La7In (Fm-3m) / LDA / density of electronic states g(E) within roughly 0.4 eV on either side of the Fermi level: 1.316 states/eV per atom
Cu6GaO8 (I4/mmm), point defect Ni_Cu, 1 out of 12 / HSE06 / ΔE_sub: -1.67 eV
MgAs2O6 (P-31m), (11-20) facet, thickness t = 9.6 Å / HSE06 / surface energy per unit area: 1.33 J/m2
Y4CN (Imma), (110) facet, thickness t = 5.0 Å / PBEsol / E_vac − E_F: 2.73 eV
NbMoSe3Te (Pmn21), sheet, 2 layers / vdW-DF-cx / density of electronic states g(E) within roughly 0.2 eV on either side of the Fermi level: 0.831 states/eV per atom
MgAuCu2 (I4/mmm), (100) facet, thickness t = 5.8 Å / PBEsol / density of electronic states g(E) within roughly 0.2 eV on either side of the Fermi level: 0.337 states/eV per atom
Co2Ni3Al2 (C2/m), (001) surface, 11.2 Å film / WC / E_vac − E_F: 3.77 eV
MgPd3Au3 (P63/m), point defect Cd_Pd, 1 out of 12 / r2SCAN / cell length a: 7.513 Å / length of lattice vector c: 4.719 Å / ⟨d_NN⟩ (dopant site, 12-fold coordination): 2.881 Å / lattice volume change on a per-atom basis: 1.121 %
Ba2OFAt (C2/m), point defect Na_Ba (5-fold site), 1 out of 12 / HSE06 (remark: doubtful: it includes the strain energy of another functional's geometry) / ΔE_sub: 4.33 eV
BaO4 (C2/c), (100) facet, thickness t = 4.9 Å / PBEsol / E_vac − E_F: 4.52 eV
YScInAl (F-43m), point defect V_Sc[0], 32-atom supercell / r2SCAN / density of electronic states g(E) within roughly 0.4 eV on either side of the Fermi level: 0.509 states/eV per atom
Ag6ZnGa5 (C2/m), (010) facet, thickness t = 8.7 Å / LDA / calculated E_g: 0.00 eV
Al5As2Sb3 (R3m), (11-20) facet, thickness t = 6.3 Å / SOGGA (remark: doubtful: the gap is so narrow that the bands may be crossed or inverted) / calculated E_g: 0.08 eV
VPd5Cu4 (P4/mmm), (101) facet, thickness t = 11.8 Å / HSE06 / calculated E_g: 0.00 eV
VSe2, freestanding sheet / HSE06 / CBM depth below vacuum: 5.34 eV
TiMo3 (Fm-3m) / HSE06 / density of electronic states g(E) within roughly 0.4 eV on either side of the Fermi level: 0.687 states/eV per atom